BiSb5SeTe8 (Cm), sheet, 1 layer
functional: rVV10
remark: doubtful
ionization potential (IP): 5.21 eV

(1 0 0)-oriented Cd<sub>4</sub>SSe<sub>2</sub>Te surface (#121), film 15.3 angstroms in thickness
functional: hybrid DFT (HSE06)
remark: doubtful: the cell's symmetry or starting geometry may have kept it from a lower structure
theoretical direct gap E<sub>g</sub>,dir: 1.136 eV

In3GaAlSb5 (Imm2), (100) surface, 6.8 Å film
functional: DFT (r2SCAN)
ionization potential (IP): 4.80 eV

(0 1 0)-oriented HgZn<sub>2</sub>Te<sub>3</sub> surface (#9), film 6.6 angstroms in thickness
functional: DFT (r2SCAN)
ionization potential (IP): 5.35 eV

Pt<sub>2</sub>NiAl<sub>3</sub> (#160)
functional: OFR2
D(E) averaged from about 0.4 eV below to about 0.4 eV above E<sub>F</sub>: 0.503 states/eV per atom

MgY<sub>2</sub>HfO<sub>6</sub> (#14), neutral point defect V<sub>O</sub> (site 3 of 3), 40-site supercell, all Δμ = 0 relative to the elemental phases
functional: DFT (r2SCAN)
formation enthalpy: 7.17 eV

(0 0 1)-oriented Y<sub>2</sub>Se<sub>3</sub> surface (#70), film 12.1 angstroms in thickness
functional: DFT-PBEsol
theoretical direct gap E<sub>g</sub>,dir: 1.677 eV

ScAuGa (#187)
functional: DFT (LDA)
D(E) averaged from about 0.4 eV below to about 0.4 eV above E<sub>F</sub>: 0.539 states/eV per atom

ZrRuAl (#157), point defect Zn<sub>Al</sub>, 1 out of 9
functional: optB88-vdW
remark: doubtful: it includes the strain energy of another functional's geometry
substitution energy: 0.74 eV

TiTaCo<sub>2</sub>Al<sub>4</sub> (#99), neutral point defect Ti<sub>Ta</sub>, 32-site supercell, all Δμ = 0 relative to the elemental phases
functional: DFT-PBEsol
formation enthalpy: -0.49 eV

Ag<sub>2</sub>CdP<sub>2</sub>S<sub>6</sub>, neutral point defect P<sub>S</sub> in a sheet, supercell of 33 atoms
functional: HISS
remark: doubtful
ionization potential (IP): 6.59 eV

(11-20)-oriented Y<sub>3</sub>PdAg<sub>2</sub> surface (#164), film 7.5 angstroms in thickness
functional: DFT-PBEsol
theoretical bandgap: 0.00 eV